Calculated properties

compound	space group	functional	remark	net spin moment [μB per atom]
La5Sb4P	I4/mmm	r2SCAN+rVV10	-	0.00
Sn3GeTe4	Cm	r2SCAN+rVV10	-	0.00
FeCo4Pt	P-6	DFT-r2SCAN	-	1.74
La3Y2Si5	C2/m	DFT-r2SCAN	the magnetic order is undecided	0.00
Sc2AlN3	Cmc21	DFT-r2SCAN	-	0.00
NiGaAl	F-43m	DFT-r2SCAN	-	0.00
TlCd5O(OH)6F5	Pm	r2SCAN+rVV10	-	0.00
Cr2Ru2O11	R32	r2SCAN+U+rVV10	-	0.00
Cs4BiCu6SbF22	Pm	r2SCAN+U	the magnetic order is undecided	0.06
In2GeO2	C2/m	DFT-r2SCAN	-	0.00
Ti3Cu3Sb4	P6_3/mmc	r2SCAN+rVV10	-	0.00
Ni5SnF12	I41md	r2SCAN+U	-	0.00
Ni3SiO5	R-3m	r2SCAN+U	the magnetic order is undecided	0.06
YNbPd2Se5	P3	r2SCAN+rVV10	-	0.00
BaCl2	R-3m	r2SCAN+rVV10	-	0.00
LiMnO2	I4_1/a	r2SCAN+U	-	0.00
rock-salt LiI	-	r2SCAN+rVV10	-	0.00
Ba4ZrTi3(BO3)8	R-3c	r2SCAN+rVV10	-	0.00
Mn4SiTe2	I4/mmm	r2SCAN+rVV10	-	0.00
KHf2V3O12	R-3c	r2SCAN+rVV10	-	0.00
Cu2FeAlO4	P-3m1	r2SCAN+U	-	0.00
AgCrF7	P2_1/m	r2SCAN+U+rVV10	-	0.00
NiPdAs	P4/nmm	DFT-r2SCAN	-	0.00
W9C	C2/m	DFT-r2SCAN	-	0.00
Ni2WAl	P-1	DFT-r2SCAN	the magnetic order is undecided	0.02
ScAl3O6	Cc	DFT-r2SCAN	-	0.00
SnSe7	C2	r2SCAN+rVV10	-	0.00
VCo3Pd2	P-62m	DFT-r2SCAN	-	0.69
Mg2BeSi3N6	Cc	DFT-r2SCAN	-	0.00
Cu3Zn2O5	P1	DFT-r2SCAN	-	0.00
Cu2SnO5	P2_1/c	r2SCAN+rVV10	-	0.00
Ni3TiO5	C2/m	r2SCAN+U	-	0.00